Simulation summary

B3LYP-D4/C-PCM run on silicon–hydrogen bond hydrolysis by liquid water for silicon modeled as a SiH(SiH3)2-H cluster, adduct-free direct route in pure H₂O, 2 explicit waters in addition to the reactants (remark: this method missed its lab check) finished: rise in G at 25 °C evaluated between the same two points as the ωB97M-V barrier = 155.9 kJ/mol
B3LYP-D4/C-PCM run on Ge–Si bond cleavage in GeH2(OH)-SiH3 (a cluster model of SiGe) by OH⁻ in aqueous solution, 3 added explicit waters, c(etchant) = 1 mol/L, along the associative path (remark: this method missed its lab check; ωB97M-V's barriers for Ge and SiGe are far above those from measured etch rates) finished: rise in G at 25 °C evaluated between the same two points as the ωB97M-V barrier = 106.3 kJ/mol
B3LYP-D4/C-PCM run on the aqueous cleavage of the Si-O bond of Si(OH)3-OB(OH)2 (a cluster model of borosilicate glass) by HF with H3O⁺, 3 further explicit waters, etchant at 1 mol/L, its parts already together, associative path (remark: this method missed its lab check) finished: rise in G at 25 °C evaluated between the same two points as the ωB97M-V barrier = 53.3 kJ/mol
B3LYP-D4/C-PCM run on the aqueous cleavage of the Si-O bond of Si(CH2NH2)(OH)2-OSiH3 (a cluster model of a low-k film or a silane's monolayer) by HF, 3 further explicit waters, etchant at 1 mol/L, associative path (remark: this method missed its lab check) finished: rise in G at 25 °C evaluated between the same two points as the ωB97M-V barrier = 68.4 kJ/mol